DFT results

1. K<sub>2</sub>TaNbO<sub>6</sub> in #6: PBE0@PBE calculated E<sub>g</sub> 4.46 eV; vs experiment: KTa0.5Nb0.5O3 (alloy): band gap 3.6 eV